Computed values

Calculations on In2AuBaGe (No. 107) with HSE yield an electronic density of states near the Fermi level (within about 0.4 eV) of 0.285 states/eV per atom.
Calculations on NbCo2Ge2 (No. 139) with PET-OMat-S (machine-learned potential) yield a Voigt–Reuss–Hill shear modulus of 61.42 GPa, a VRH-averaged elastic modulus E of 164.6 GPa, a VRH Poisson's ratio of 0.340, an aggregate compressional wave velocity V_P of 5.496 km s⁻¹, an aggregate shear-wave velocity V_S of 2.704 km s⁻¹ and a Debye temperature (elastic) of 374.4 K.
Calculations on Pd substituting for Sn in Ti2Sn (P63/mmc) (25% Pd) with PBEsol+DMFT yield a largest lasting magnetic moment of any d shell in the paramagnetic regime of 0.617 Bohr magnetons and a largest instantaneous d-shell magnetic moment of 1.755 Bohr magnetons.
Calculations on N substituting for O (site 1 of 3) in Ag3ScAs2O8 (No. 12) (substitution level 1/16) with HSE yield a substitutional energy of 4.6 eV.
Calculations on a neutral Co-on-Al antisite (site 1 of 7) in CoAl3 (P-1) (32-atom cell, Co-rich) with BLYP (remark: doubtful: it includes the strain energy of another functional's geometry) yield a formation enthalpy of 0.3 eV.
Calculations on a neutral Mg vacancy (12-fold site) in CaMg6Zn6 (P6/mmm) (39-atom cell) with HSE yield an electronic density of states near the Fermi level (within about 0.4 eV) of 0.300 states/eV per atom.
With r2SCAN+SOC, we obtain for a (110) slab of W2VGeSi5 (No. 107) (6.8-Å-thick slab) (remark: doubtful: it includes the strain energy of another functional's geometry) a specific surface energy of 2.2 J/m^2.
With GGA-PBEsol, we obtain for a neutral Ga vacancy (site 6 of 6) in Ga6AlPAs6 (R3m) (42-atom cell, from the pure elements) (remark: doubtful) a formation enthalpy of 3.1 eV.
Calculations on neutral antisite Ti on the Ru sublattice (next to 6 Ru, 4 Sc and 4 Ti) in Ru3Ti2Sc (No. 123) (supercell size: 54 atoms, reference: pure elements) with GGA-PBEsol yield a formation enthalpy of 1.9 eV.
With HSE, we obtain for the (110) surface of Ti2Rh (I4/mmm) (6.4 Å film) a WF of 4.2 eV.
With LMBJ, we obtain for P substituting for Se in Al2TeSe4 (I4/m) (1 in 16) a calculated maximum bandgap in the neighbourhood of the Fermi energy of 1.393 eV and a calculated energy of the lowest unoccupied state relative to the highest occupied state of 0.000 eV.
With GGA-PBEsol, we obtain for YSr2S3 (No. 164) (remark: without LO-TO splitting) a highest-frequency Γ mode without LO–TO splitting of 276 cm-1.
With HSE, we obtain for Sb substituting for Ge in Sr4GeTeI2 (No. 10) (substitution level 1/4) a substitutional energy of -1.1 eV.
Calculations on a (11-20) slab of GaZnAg2Sc4 (No. 166) (11.8-Å-thick slab) with r²SCAN yield an electronic density of states near the Fermi level (within about 0.2 eV) of 0.798 states/eV per atom.
With r2SCAN+D3(BJ)-ATM, we obtain for a neutral vacant Ti site (6-fold site) in Ti3Si2 (No. 127) (in the titanium-rich limit, using a cell of 30 atoms) a formation enthalpy of 3.9 eV.
With HSE, we obtain for a (111) slab of Sn2Ti6O (No. 225) (4.8-Å-thick slab) (remark: doubtful: it includes the strain energy of another functional's geometry) a specific surface energy of 1.7 J/m^2.
With GGA-PBEsol, we obtain for the (110) surface of MgZrPtPd (F-43m) (11.4 Å film) a specific surface energy of 1.5 J/m^2.
Calculations on a (100) slab of Mo5W7 (No. 12) (6.7-Å-thick slab) with r²SCAN yield an electronic density of states near the Fermi level (within about 0.2 eV) of 0.832 states/eV per atom.
Calculations on the (110) surface of WAu (Pm-3m) (4.5 Å film) with EAM (force field) yield a specific surface energy of 1.0 J/m^2.
Calculations on a (110) slab of InCu2Hf (No. 225) (4.5-Å-thick slab) with DFT-LDA (remark: doubtful: it includes the strain energy of another functional's geometry) yield a specific surface energy of 1.7 J/m^2.
Calculations on a neutral vacant Hg site (site 2 of 2) in Hg2Cd4SSe5 (No. 146) (supercell size: 24 atoms, reference: pure elements) with r2SCAN+D3(BJ)-ATM yield a formation enthalpy of 2.7 eV.
Calculations on a (100) slab of OsThSi3 (No. 107) (8.4-Å-thick slab) with MS-PBEl (remark: doubtful: it includes the strain energy of another functional's geometry) yield a specific surface energy of 1.6 J/m^2.
Calculations on Hf substituting for Sc in InCoIrSc (No. 216) (substitution level 1/8) with HSE (remark: doubtful) yield a spin polarisation of the electronic states near the Fermi level of -12.93 %, a total spin magnetic moment of the cell of 6.885 Bohr magnetons and a highest spin moment of any atom of 1.696 Bohr magnetons.
With DFT-LDA, we obtain for TaSnHfSe6 (No. 146) an electronic density of states near the Fermi level (within about 0.4 eV) of 0.289 states/eV per atom.